Within ωB97X-D3(BJ), gaseous Rh(NMe2)3⁻ (doublet, anion of: tris(dimethylamido)rhodium) is found to have a shortest Rh-N distance (center to ligand) of 1.937 Å, a longest Rh-N distance (center to ligand) of 1.978 Å, a smallest N-Rh-N angle of 103 degrees and a largest N-Rh-N angle of 151 degrees.

Within r2SCAN, interstitial N in cubic Mo3Al (#223) (remark: not checked against measurements) is found to have a formation energy relative to that of N's most stable site (extreme Mo-rich limit, where a native defect costs no energy) of 0.00 eV, a formation energy relative to that of N's most stable site (extreme Al-rich limit, where a native defect costs no energy) of 0.00 eV and a formation energy relative to that of N's most stable site (chemical potentials midway between their two extremes) of 0.00 eV.

Within r2SCAN+rVV10//rev-vdW-DF2, the step in which adsorbed CH3C(C)CH and adsorbed O react to give adsorbed CH3C(C)C and adsorbed OH on Ru(0001) (remark: not checked against measurements) is found to have a reaction energy (each species adsorbed separately) of 0.85 eV.

Within HSE06+D3(BJ)//r2SCAN+rVV10, the Fe monomer on monolayer MoS2 (remark: the same calculation in r2SCAN+rVV10 missed its lab check on metal adatoms) is found to have an adsorption energy from the free atom (negative if bound) of -1.181 eV.

the gas-phase ion-pair formation e⁻ + AlMe(CF3) → AlMe⁺ + CF3⁻ + e⁻ was studied in CCSD(T)//ωB97X-D3(BJ) (remark: not checked against measurements), where its thermochemical threshold energy at 0 K equals 7.91 eV.

Within r2SCAN with HSE06 band edges, interstitial N in orthorhombic hafnium zirconate (#65) (remark: a lower state may be missing; a charge may not be stable) is found to have a zero phonon line (electron capture at charge 0) of 3.29 eV, a relaxation energy (electron capture at charge 0) of 2.10 eV and an emission width at 300 K (electron capture at charge 0) of 0.90 eV.

A Ga atom (with a share of the trapped electrons; neighbours O at 1.92, 1.97 and 1.98 Å; nearest metal Ga at 2.60 Å; 2.16 Å from the defect) at an O vacancy holding one H (charge -1; as H on metal; the missing O was bonded to 1 In, 1 Ga and 1 Zn; nearest metals Zn at 2.0 Å, In at 2.1 Å, Ga at 2.2 Å, Ga at 2.6 Å and Ga at 2.9 Å) in InGaZnO4 in the amorphous phase was studied in LAK on r2SCAN geometries (remark: such values missed their lab check; a learned potential made the glass; it may ionize in a larger cell; metals trap two of the electrons, and in HSE06 such forms are almost never as stable as charge +1), where its quadrupole coupling C_Q of ⁷¹Ga equals -28.0 MHz and its field-gradient asymmetry η equals 0.64.

Within LAK on r2SCAN geometries, an O atom (bonded to 2 In and 1 Ga; 3.25 Å from the defect) at an O vacancy (charge 0; the missing O was bonded to 1 In and 2 Ga; nearest metals Ga at 1.6 Å, Ga at 1.9 Å, In at 2.0 Å, Ga at 3.2 Å and In at 3.2 Å) in indium gallium oxide (amorphous, 3 In per 1 Ga) (remark: such values missed their lab check; a learned potential made the glass) is found to have a quadrupole coupling C_Q of ¹⁷O of 3.88 MHz.

Within ωB97M-V/SMD//B3LYP-D4, the aqueous cleavage of the Si-O bond of SiF3-OSO2OH (a cluster model of SiO2 in sulfuric acid) by F⁻ (3 further explicit waters, etchant at 1 mol/L, associative path) (remark: this method missed its lab check) is found to have a Gibbs energy barrier at 25 °C (largest rise from the reactants or any minimum reached first) of 20.9 kJ/mol and a log10 of the Eyring rate per bond in s⁻¹ (25 °C, 1 mol/L of etchant) of 9.1.

Within r2SCAN, interstitial Mg at the threading edge (a-type) dislocation in GaN (P63mc) (Burgers vector 1/3⟨11-20⟩, line along [0001], glide plane (1-100), core structure: 5/7 ring, one defect per 10.4 Å of line) (remark: this method missed its lab check in Si; the core shifts or is rebuilt, so it depends on the defects' spacing) is found to have a binding energy to the dislocation (positive if they attract, Fermi level 51% of the way up the gap, charge 0 at the core and +2 in the bulk) of 4.42 eV and a binding energy to the dislocation (positive if they attract, charge +2) of 3.52 eV.

Ru at the Σ11 (113)[1-10] symmetric tilt grain boundary in fcc Rh (substituting for Rh, 8.35 solute atoms per nm²) was studied in LAK + Landauer transport (remark: the same calculation in r2SCAN missed its lab check on pure metals' clean boundaries; the solute hardly binds there; the solute's site lies off the boundary plane; may not be converged), where its specific resistance added to the clean boundary's equals 0.088 fΩ m², its specific resistance equals 0.274 fΩ m², its mean electron reflection probability equals 39.5 % and its Landauer conductance per area equals 1.442 ×10¹⁵ S/m².

Within HSE06 ΔSCF on r2SCAN+rVV10 geometries, a Ru atom (in C7H9Ru; bonded to 5 C, and to 3 O and Hf of the surface) of the adsorbed product of the step O-H* + Ru(EtCp)(dmpd) → O-Ru(EtCp)* + Hdmpd (dmpd = 2,4-dimethylpentadienyl) on hydroxylated monoclinic HfO2(-111), with 2.3 terminal OH and 2.3 bridging OH per nm² (coverage 0.76 per nm²) (remark: not checked against measurements; the product may have lower forms; less sure for a transition metal in a compound) is found to have a core-level Ru 3d5/2 binding-energy shift (relative to Ru bonded to 10 C in gaseous Ru(EtCp)(dmpd)) of 0.30 eV.

Within r2SCAN, Bi incorporated on the Si sublattice in beta-trisilicon tetranitride (net spin 1 μB at charge 0 and 0 μB at charge -1, in a metastable form at charge -1) (remark: one charge is never the lowest (negative U); one vibration describes it poorly; such values missed their lab check) is found to have a Huang Rhys factor (charge 0, from the geometry of charge -1) of 23, an effective phonon energy (charge 0, along the 0/-1 configuration coordinate) of 22 meV, a Huang Rhys factor (charge -1, from the geometry of charge 0) of 100 and an effective phonon energy (charge -1, along the 0/-1 configuration coordinate) of 16 meV.

Within r2SCAN-D4//ωB97X-D3(BJ), gaseous ZrCp(NH2) (name: amido(cyclopentadienyl)zirconium) (remark: not checked against measurements) is found to have a vertical ionization energy of 5.87 eV, an adiabatic ionization energy of 5.82 eV and a vertical electron affinity of 0.33 eV.

As on Si's site next to interstitial C in diamond cubic Si (Fd-3m) (net spin 0 μB at charge +1 and 1 μB at charge 0, in a metastable form at charge 0) was studied in HISS (remark: such values missed their lab check), where its relaxation energy (charge +1, from the geometry of charge 0) equals 0.15 eV, its Huang Rhys factor (charge +1, from the geometry of charge 0) equals 5.8, its effective phonon energy (charge +1, along the +1/0 configuration coordinate) equals 26 meV, its relaxation energy (charge 0, from the geometry of charge +1) equals 0.07 eV, its Huang Rhys factor (charge 0, from the geometry of charge +1) equals 3.1 and its effective phonon energy (charge 0, along the +1/0 configuration coordinate) equals 21 meV.

Within DLPNO-CCSD(T)/CBS//B3LYP-D4 plus ωB97M-V/SMD solvation, the aqueous H2O + Ti(OH)3(OTiF(OH)2) reaction that gives TiF(OH)3 + Ti(OH)4 (undissociated molecules at 1 mol/L in pure water, no explicit solvent) (remark: checked against only a few measurements) is found to have a Gibbs energy of reaction at 25 °C of 20.0 kJ/mol.

one iron adatom on free-standing graphene bearing a Stone-Wales defect was studied in HSE06+rVV10 on r2SCAN+rVV10 geometries (remark: not checked against measurements; assumes that the spin changes freely), where its barrier to pass through the sheet from where it lands equals 4.10 eV.

Within rev-vdW-DF2, the bond-breaking step that turns adsorbed CH3NH2 into adsorbed CH3NH plus hydrogen adatom on N/Ti-terminated TiN(100) (remark: not checked against measurements) is found to have a reaction energy (each species adsorbed separately) of 0.77 eV.

Within rev-vdW-DF2, Al/Ir-terminated IrAl(110) with adsorbed IrF3 (remark: this method missed its lab check) is found to have an adsorption energy (negative if bound) of -5.39 eV and a formation energy (against Ir(s), HF(g) and H2(g)) of 0.16 eV.

the reaction Ir(cyclo[C(CHCH3)CHCHCHCH])(CO)2* → Ir(CO)2* + cyclo[C(CHCH3)CHCHCHCH]* on Ir(111) was studied in rev-vdW-DF2, where its Ir-C distance in the transition state (breaking bond) equals 2.78 Å, its magnitude of the transition state's imaginary frequency (rigid slab) equals 46 cm-1, its net Bader charge on the adsorbate in the transition state equals -0.28 e and its zero-point correction to the forward barrier equals -0.07 eV.

Zr incorporated on the Sn sublattice in rutile stannic oxide (neutral) was studied in r2SCAN, where its distance from Zr to O (the 6 nearest O) equals 2.09 Å and its stretching force constant between Zr and O (the 6 nearest O) equals 6.0 eV/Å².

Within scalar-relativistic r2SCAN, an isolated pair of neutral Si and Os atoms (lowest electronic state found, spin-unrestricted) is found to have a net number of unpaired spins (1.2 Å apart) of 0.00, a net number of unpaired spins (1.4 Å apart) of 2, a net number of unpaired spins (1.5 Å apart) of 2, a net number of unpaired spins (1.6 Å apart) of 2, a net number of unpaired spins (1.8 Å apart) of 2 and a net number of unpaired spins (2 Å apart) of 2.

An N atom (bonded to 2 C and Si, and to Si of the surface) of intact adsorbed trimethyl(pyrrolidino)silane on dried amorphous SiO2 surface with strained, exposed Si and a free OH density of 1.4 nm⁻² (coverage 0.69 per nm²) was studied in HSE06 ΔSCF on r2SCAN+rVV10 geometries (remark: its lab check passed, but had no case like this; one small patch, and a learned potential made the glass; the surface is metastable, as it has a lower form), where its core-level N 1s binding energy (from the vacuum level of the adsorbate-free surface, calibrated to one measured line) equals 406.01 eV.

A neutral Sn atom on Si's site in H-terminated Si(001)-(2×1) under +3.0% in-plane strain (2.51 nm² cell) was studied in r2SCAN+rVV10, where its mean length of the Sn atom's bonds to the host (in the sixth atomic layer) equals 2.56 Å and its mean length of the Sn atom's bonds to the host (in the ninth atomic layer) equals 2.56 Å.